Relaxed structures from a DFT study of these cases:
- the reaction Ag* + DME(g) → Ag(DME)* (DME = 1,2-dimethoxyethane) at a top Ag atom (originally bonded to 4 Cl) on AgCl(100)
- the reaction Ag(DME)* + Cl* → Ag vacancy + AgCl(DME)(g) (DME = 1,2-dimethoxyethane) at a top Ag atom (originally bonded to 4 Cl) on AgCl(100)
- the reaction Ag* + Cl* → Ag vacancy + AgCl(g) at a top Ag atom (originally bonded to 4 Cl) on AgCl(100)
- the reaction Ag* + Cl* + DME(g) → Ag vacancy + AgCl(DME)(g) (DME = 1,2-dimethoxyethane) at a top Ag atom (originally bonded to 4 Cl) on AgCl(100)
- the etch reaction AgCl(s) + DME(g) → AgCl(DME)(g) (DME = 1,2-dimethoxyethane) of bulk AgCl (Fm-3m)
- a top Ag atom (originally bonded to 4 Cl) carrying 1 DME (DME = 1,2-dimethoxyethane) on AgCl(100)

They can include metastable forms and reference structures, such as a clean host or a free molecule. Learned potentials proposed many of the starting structures, and made any amorphous part.

A slab (Ag48C4Cl48H10O2), relaxed in r2SCAN+rVV10 with the first 24 atoms held:
112
Lattice="14.0213 0 0 5.3928 12.9428 0 0 0 27.5" pbc="T T F"
Cl 13.381 0.359 6.003
Cl 8.549 1.81 6.003
Cl 2.591 2.523 6
Cl 11.781 3.973 6.004
Cl 5.829 4.673 6.002
Cl 15.015 6.129 6.002
Cl 9.067 6.83 6.003
Cl 4.235 8.28 6.004
Cl 12.298 8.995 6
Cl 7.466 10.445 6.003
Cl 15.536 11.145 6.001
Cl 10.701 12.6 6.002
Ag 2.151 0.053 6.426
Ag 11.001 1.276 6.421
Ag 5.385 2.205 6.422
Ag 14.23 3.431 6.425
Ag 8.618 4.361 6.425
Ag 3.445 5.585 6.424
Ag 11.858 6.525 6.427
Ag 6.687 7.746 6.421
Ag 15.091 8.678 6.423
Ag 9.914 9.901 6.424
Ag 18.325 10.831 6.424
Ag 13.153 12.059 6.423
Ag 8.617 1.061 8.639
Ag 11.862 3.203 8.639
Ag 0.03 0.006 8.67
Ag 3.262 2.172 8.666
Ag 6.504 4.319 8.733
Ag 15.115 5.376 8.653
Ag 4.317 7.542 8.658
Ag 12.962 8.617 8.672
Ag 7.536 9.696 8.682
Ag 16.197 10.783 8.677
Ag 10.774 11.852 8.705
Ag 9.735 6.476 8.767
Cl 11.285 0.498 8.998
Cl 5.96 1.67 9.018
Cl 14.552 2.677 8.995
Cl 9.194 3.824 9.015
Cl 3.792 4.845 9.031
Cl 12.436 5.96 9.008
Cl 6.999 6.97 9.031
Cl 15.676 8.122 9.002
Cl 10.199 9.125 9.024
Cl 4.893 10.275 9.01
Cl 13.418 11.288 8.981
Cl 8.155 12.428 9.005
Cl 8.564 1.056 11.407
Cl 11.849 3.196 11.403
Cl 15.074 5.402 11.432
Cl 0.038 0.03 11.451
Cl 3.232 2.212 11.478
Cl 4.271 7.591 11.452
Cl 12.987 8.706 11.487
Cl 7.505 9.73 11.493
Cl 16.166 10.837 11.491
Cl 10.746 11.852 11.542
Cl 6.546 4.333 11.657
Cl 9.771 6.469 11.656
Ag 11.314 0.561 11.822
Ag 5.906 1.656 11.814
Ag 14.524 2.721 11.814
Ag 9.205 3.789 11.813
Ag 3.769 4.896 11.813
Ag 12.435 5.96 11.785
Ag 6.996 7.041 11.785
Ag 15.645 8.124 11.831
Ag 10.213 9.141 11.808
Ag 4.85 10.306 11.848
Ag 13.461 11.336 11.776
Ag 8.098 12.458 11.824
Ag 9.083 0.232 13.886
Ag 12.356 2.645 14.018
Ag 15.501 4.823 14.045
Ag 4.727 6.976 14.036
Ag 3.554 1.576 14.07
Ag 13.147 7.876 14.061
Ag 8.191 9.314 14.082
Ag 16.547 10.064 14.063
Ag 11.575 11.551 14.101
Ag 5.738 12.246 14.07
Ag 6.97 3.833 14.253
Ag 9.62 5.443 14.305
Cl 9.481 2.748 14.363
Cl 12.295 5.268 14.398
Cl 11.972 0.101 14.455
Cl 6.051 1.135 14.521
Cl 1.069 2.366 14.504
Cl 4.264 4.506 14.451
Cl 7.487 6.901 14.467
Cl 15.637 7.357 14.481
Cl 10.89 9.106 14.484
Cl 4.946 9.527 14.511
Cl 8.188 11.862 14.533
Cl 14.17 10.823 14.678
H 11.003 7.104 16.443
O 7.168 4.313 16.636
H 5.47 5.418 16.685
H 8.735 3.067 16.82
O 9.751 5.556 16.861
C 6.351 5.268 17.305
C 10.653 6.556 17.315
C 8.219 3.795 17.444
H 6.873 6.221 17.424
H 11.509 6.102 17.828
C 9.189 4.839 17.944
H 10.146 7.249 17.997
H 7.792 3.278 18.315
H 6.045 4.882 18.284
H 9.978 4.322 18.51
H 8.7 5.543 18.632

A slab (Ag48C4Cl48H10O2), relaxed in r2SCAN+rVV10 with the first 24 atoms held:
112
Lattice="14.0213 0 0 5.3928 12.9428 0 0 0 27.5" pbc="T T F"
Cl 13.381 0.359 6.003
Cl 8.549 1.81 6.003
Cl 2.591 2.523 6
Cl 11.781 3.973 6.004
Cl 5.829 4.673 6.002
Cl 15.015 6.129 6.002
Cl 9.067 6.83 6.003
Cl 4.235 8.28 6.004
Cl 12.298 8.995 6
Cl 7.466 10.445 6.003
Cl 15.536 11.145 6.001
Cl 10.701 12.6 6.002
Ag 2.151 0.053 6.426
Ag 11.001 1.276 6.421
Ag 5.385 2.205 6.422
Ag 14.23 3.431 6.425
Ag 8.618 4.361 6.425
Ag 3.445 5.585 6.424
Ag 11.858 6.525 6.427
Ag 6.687 7.746 6.421
Ag 15.091 8.678 6.423
Ag 9.914 9.901 6.424
Ag 18.325 10.831 6.424
Ag 13.153 12.059 6.423
Ag 3.254 2.118 8.636
Ag 8.611 1.059 8.671
Ag 11.867 3.218 8.664
Ag 6.508 4.311 8.716
Ag 15.07 5.374 8.669
Ag 9.717 6.499 8.661
Ag 4.298 7.54 8.748
Ag 12.965 8.63 8.675
Ag 7.531 9.666 8.673
Ag 16.195 10.785 8.667
Ag 10.772 11.87 8.689
Ag 5.404 12.937 8.671
Cl 11.28 0.519 9.009
Cl 5.968 1.665 9.025
Cl 14.528 2.676 9.008
Cl 9.216 3.808 9
Cl 3.746 4.816 8.992
Cl 12.422 5.972 9.007
Cl 6.942 6.968 9.025
Cl 15.691 8.098 9.02
Cl 10.208 9.171 9.012
Cl 4.879 10.253 9.022
Cl 13.438 11.293 9.002
Cl 8.111 12.391 9.004
Cl 3.216 2.128 11.419
Cl 13.995 0.03 11.467
Cl 8.581 1.05 11.47
Cl 11.84 3.256 11.469
Cl 15 5.412 11.475
Cl 9.717 6.569 11.454
Cl 12.964 8.68 11.486
Cl 7.508 9.716 11.487
Cl 16.191 10.809 11.474
Cl 10.747 11.9 11.51
Cl 6.578 4.315 11.587
Cl 4.29 7.513 11.626
Ag 3.735 4.843 11.652
Ag 11.276 0.562 11.828
Ag 14.535 2.715 11.828
Ag 9.212 3.81 11.78
Ag 12.366 5.998 11.841
Ag 6.94 7.019 11.845
Ag 15.656 8.105 11.836
Ag 10.22 9.229 11.831
Ag 4.842 10.253 11.835
Ag 13.456 11.339 11.823
Ag 8.054 12.424 11.827
Ag 5.917 1.69 11.879
Ag 3.592 1.516 14.009
Ag 12.339 2.622 14.043
Ag 10.094 5.777 13.973
Ag 16.547 10.055 14.032
Ag 5.754 12.26 14.034
Ag 9.152 0.52 14.057
Ag 15.424 4.815 14.069
Ag 13.271 7.964 14.081
Ag 8.103 9.236 14.081
Ag 11.365 11.323 14.068
Ag 6.717 3.668 14.232
Cl 4.132 4.441 14.22
Cl 9.298 3.081 14.427
Ag 4.955 6.911 14.367
Cl 11.941 0.14 14.498
Cl 1.118 2.267 14.48
Cl 12.514 5.181 14.538
Cl 7.724 6.764 14.472
Cl 15.686 7.405 14.534
Cl 10.905 8.843 14.517
Cl 4.996 9.567 14.513
Cl 14.14 10.988 14.514
Cl 8.222 11.754 14.526
Cl 6.037 0.939 14.557
O 6.582 4.489 16.561
H 8.6 4.663 16.613
H 3.616 8.404 16.638
H 4.645 3.968 16.747
O 4.512 6.6 16.911
C 7.758 4.845 17.277
C 5.421 4.404 17.377
C 3.938 7.777 17.465
H 7.749 5.901 17.56
C 4.941 5.721 17.939
H 17.095 7.524 18.089
H 4.675 8.321 18.067
H 5.615 3.726 18.22
H 7.863 4.221 18.172
H 5.721 6.209 18.54
H 4.098 5.504 18.61

A slab (Ag48C4Cl48H10O2), relaxed in r2SCAN+rVV10 with the first 24 atoms held:
112
Lattice="14.0213 0 0 5.3928 12.9428 0 0 0 27.5" pbc="T T F"
Cl 13.381 0.359 6.003
Cl 8.549 1.81 6.003
Cl 2.591 2.523 6
Cl 11.781 3.973 6.004
Cl 5.829 4.673 6.002
Cl 15.015 6.129 6.002
Cl 9.067 6.83 6.003
Cl 4.235 8.28 6.004
Cl 12.298 8.995 6
Cl 7.466 10.445 6.003
Cl 15.536 11.145 6.001
Cl 10.701 12.6 6.002
Ag 2.151 0.053 6.426
Ag 11.001 1.276 6.421
Ag 5.385 2.205 6.422
Ag 14.23 3.431 6.425
Ag 8.618 4.361 6.425
Ag 3.445 5.585 6.424
Ag 11.858 6.525 6.427
Ag 6.687 7.746 6.421
Ag 15.091 8.678 6.423
Ag 9.914 9.901 6.424
Ag 18.325 10.831 6.424
Ag 13.153 12.059 6.423
Ag 3.257 2.114 8.635
Ag 8.615 1.056 8.671
Ag 11.868 3.212 8.663
Ag 6.509 4.308 8.714
Ag 15.072 5.368 8.669
Ag 9.72 6.495 8.662
Ag 4.301 7.536 8.747
Ag 12.969 8.626 8.674
Ag 7.534 9.662 8.67
Ag 16.196 10.78 8.668
Ag 10.777 11.866 8.689
Ag 5.408 12.932 8.671
Cl 11.283 0.513 9.009
Cl 5.972 1.662 9.024
Cl 14.529 2.671 9.008
Cl 9.219 3.805 8.999
Cl 3.746 4.813 8.991
Cl 12.425 5.967 9.005
Cl 6.944 6.966 9.025
Cl 15.693 8.094 9.02
Cl 10.212 9.167 9.011
Cl 4.882 10.249 9.021
Cl 13.441 11.29 9.001
Cl 8.114 12.388 9.003
Cl 3.22 2.126 11.416
Cl 14 0.025 11.466
Cl 8.584 1.046 11.47
Cl 11.84 3.25 11.467
Cl 15 5.406 11.476
Cl 9.722 6.564 11.455
Cl 12.969 8.678 11.482
Cl 7.512 9.713 11.483
Cl 16.193 10.804 11.474
Cl 10.749 11.896 11.507
Cl 6.581 4.314 11.583
Cl 4.292 7.507 11.623
Ag 3.737 4.839 11.652
Ag 11.28 0.555 11.827
Ag 14.536 2.709 11.829
Ag 9.211 3.806 11.782
Ag 12.368 5.992 11.838
Ag 6.946 7.02 11.847
Ag 15.658 8.099 11.839
Ag 10.224 9.224 11.832
Ag 4.846 10.246 11.834
Ag 13.458 11.335 11.825
Ag 8.058 12.422 11.828
Ag 5.92 1.686 11.876
Ag 3.599 1.504 14.004
Ag 12.344 2.613 14.04
Ag 10.099 5.765 13.975
Ag 16.554 10.048 14.033
Ag 5.762 12.253 14.034
Ag 9.164 0.507 14.054
Ag 15.435 4.803 14.066
Ag 13.285 7.946 14.07
Ag 8.115 9.225 14.075
Ag 11.372 11.31 14.065
Ag 6.727 3.655 14.225
Cl 4.142 4.426 14.218
Cl 9.308 3.068 14.427
Ag 4.957 6.9 14.358
Cl 11.95 0.131 14.498
Cl 1.125 2.257 14.478
Cl 12.521 5.172 14.536
Cl 7.731 6.756 14.472
Cl 15.7 7.392 14.537
Cl 10.918 8.831 14.513
Cl 5.002 9.557 14.509
Cl 14.147 10.977 14.513
Cl 8.228 11.742 14.524
Cl 6.043 0.924 14.554
O 6.596 4.471 16.556
H 8.613 4.655 16.61
H 3.639 8.39 16.639
H 4.66 3.945 16.74
O 4.531 6.582 16.907
C 7.77 4.829 17.274
C 5.434 4.382 17.37
C 3.953 7.756 17.464
H 7.756 5.884 17.563
C 4.952 5.698 17.933
H 17.104 7.5 18.079
H 4.685 8.295 18.077
H 5.629 3.704 18.213
H 7.878 4.201 18.166
H 5.727 6.183 18.543
H 4.103 5.478 18.598

A molecule (AgC4ClH10O2), relaxed in r2SCAN+rVV10:
18
AgC4ClH10O2
Ag -1.234 0.037 1.605
Cl -2.81 -1.017 2.875
O -0.011 -1.39 -0.215
C -0.895 -2.421 -0.638
C 0.206 -0.41 -1.207
C 0.98 0.712 -0.573
O 0.151 1.336 0.412
C 0.831 2.374 1.115
H -1.036 -3.081 0.214
H -1.866 -2.005 -0.93
H -0.467 -2.976 -1.479
H -0.752 -0.034 -1.594
H 0.779 -0.821 -2.05
H 1.886 0.323 -0.094
H 1.261 1.456 -1.326
H 1.678 1.969 1.677
H 0.113 2.818 1.799
H 1.187 3.131 0.41

A molecule (AgC4ClH10O2), relaxed in r2SCAN+rVV10:
18
AgC4ClH10O2
Ag 0.439 -0.071 2.086
Cl -0.04 0.478 4.25
O 1.34 -0.271 0.01
C 2.496 0.549 -0.167
C 0.413 -0.136 -1.067
C -0.736 -1.085 -0.814
O -1.388 -0.825 0.415
C -2.337 0.234 0.356
H 2.218 1.606 -0.199
H 3.147 0.367 0.685
H 3.009 0.275 -1.093
H 0.909 -0.398 -2.009
H 0.077 0.907 -1.132
H -1.442 -1.036 -1.653
H -0.351 -2.104 -0.74
H -3.146 -0.019 -0.337
H -2.732 0.35 1.363
H -1.878 1.179 0.047
